Simulation summary

Hf4C2SbTe in P-6m2, #187; optPBE-vdW; DOS near EF (about ±0.4 eV): 0.344 states/eV per atom
Ta4W in I4/m, (100) surface, 7.3 Å film; DFT-r2SCAN; avg. NN distance rNN: 2.715 Å; vertical distance between the film's topmost and bottommost nuclei: 6.171 Å; minimum atomic pair distance r_min: 2.674 Å
Fe6Ga4Si3Ge5 in Amm2, #38; DFT-HSE06; computed bandgap energy: 0.0 eV
IrCu in C2/m, #12; MS-B86bl; computed bandgap energy: 0.0 eV
Al2TiO5 (dialuminium titanium pentaoxide) in Cmc21, #36, Si incorporated on the Al sublattice (Si_Al) (site 1 of 2), 1 of 12 replaced; r2SCAN+D3(BJ)-ATM (remark: doubtful: the moment doesn't fit the electron count, so bands are partly filled on this k-mesh); net spin magnetisation per cell: 0.810 μ_B; largest atomic spin magnetic moment: 0.518 μ_B
LaCoPoO6 in P312, #149, (11-20) surface plane, film thickness 10.4 Å; optPBE-vdW; largest atomic spin magnetic moment: 1.137 μ_B
IrGe2 in Fm-3m, neutral Ir vacancy, 24-atom cell; LAK; DOS near EF (about ±0.4 eV): 0.409 states/eV per atom
Pt3NiO8 in R-3m, #166; PBEsol+DMFT; computed bandgap energy: 0.0 eV
Cu3AsS4 in P-43m, neutral Zn interstitial, 32-atom cell, from the pure elements; AM05 (remark: doubtful: it includes the strain energy of another functional's geometry); formation energy E_f: 0.4 eV
Y4In5Se3 in C2/m, #12; BLYP; DOS near EF (about ±0.4 eV): 0.440 states/eV per atom
TbAgTe2 in P-421m, #113, (001) surface plane, film thickness 9.4 Å; DFT-HSE06 (remark: not the ground state; doubtful); computed bandgap energy: 2.2 eV
RuAl2 in I4/mmm, #139, Mn incorporated on the Al sublattice (Mn_Al), 1 of 32 replaced; DFT-r2SCAN; energy of substitution: 1.1 eV
Cd2Pb2PAs3 in C2, #5; BEEF-vdW; incompressibility: 40 GPa
USb in Fm-3m, (110) surface, 8.6 Å film; DFT-PBEsol; surface energy γ: 1.3 J m⁻²
Sc4RhPd3 in P4/mmm, Ag substituting for Pd (next to 6 Pd and 8 Sc), 1 in 12; MACE-MPA-0 (machine-learned potential); energy of substitution: 1.3 eV
ordered Mg0.125Cd0.875Te in Fmm2, #42, Sb incorporated on the Te sublattice (Sb_Te) (site 1 of 4), 1 of 24 replaced; DFT-PBEsol; energy of substitution: 1.6 eV
Al7As5Sb2 in R3m, #160; DFT-r2SCAN; lattice parameter a: 4.115 Å; unit-cell parameter c: 70.72 Å
MgZn4Se4Te in Imm2, #44; DFT-r2SCAN; volume: 25 Å3/atom
InAl5P4Sb2 in P3m1, #156, neutral antisite Al on the Sb sublattice (Al_Sb) (next to 1 Al and 3 In), pure-element reservoirs, 48-atom supercell; DFT-r2SCAN; formation energy E_f: 0.5 eV
LaMnGe in P4/nmm, #129, Ga incorporated on the Ge sublattice (Ga_Ge), 1 of 8 replaced; DFT-r2SCAN; DOS near EF (about ±0.4 eV): 0.590 states/eV per atom; DOS spin polarization near EF: -34.07 %; net spin magnetisation per cell: 30.88 μ_B; largest atomic spin magnetic moment: 4.038 μ_B
Sc2ZnN in Cmcm, (001) surface, 8.8 Å film; GAM (remark: doubtful: it includes the strain energy of another functional's geometry); surface energy γ: 1.3 J m⁻²
RuB2 (ruthenium diboride), (110)-oriented film, slab thickness of about 7 Å; DFT-HSE06 (remark: doubtful); E_vac − EF: 5.5 eV
tetragonal Heusler FeRh2Sn; DFT-r2SCAN; DOS near EF (about ±0.2 eV): 0.297 states/eV per atom; mean Fermi speed: 6.028 10⁵ m/s; DOS spin polarization near EF: -17.76 %; largest atomic spin magnetic moment: 3.401 μ_B
Ti3Ru in Immm, (010) surface, 8.9 Å film; rMS-RPBEl; computed bandgap energy: 0.0 eV
Ag2Cu3 in R-3m, #166, (10-11) surface plane, film thickness 4.7 Å; r2SCAN+D4; surface energy γ: 1.5 J m⁻²
SrAu2SiSe4 in I222, (100) surface, 13.1 Å film; HISS; computed smallest direct gap: 2.910 eV
Y4Nb2Ir8GaSi5 in Cmm2, #35, large pair separation; DFT-HSE06; DOS near EF (about ±0.4 eV): 0.410 states/eV per atom
YIn7 in Fm-3m, Tl substituting for In (next to 10 In and 2 Y), 1 in 28; SevenNet-0 (machine-learned potential); energy of substitution: 0.1 eV
Ni5Si2 in Cccm, (110) surface, 10.0 Å film; DFT-PBEsol; DOS near EF (about ±0.2 eV): 0.708 states/eV per atom
ThCr2Si2-type GdIr2Si2, (100) surface plane, film thickness 8.1 Å; DFT-PBEsol (remark: not the ground state); net magnetic moment μ: 1.4 μ_B/atom
ordered Ta0.8Nb0.2Ir in P4/mmm, #123, (101) surface plane, film thickness 11.3 Å; DFT-HSE06; E_vac − EF: 4.3 eV
Sr2SbBr in I41/amd, #141; vdW-DF2; volume: 38 Å3/atom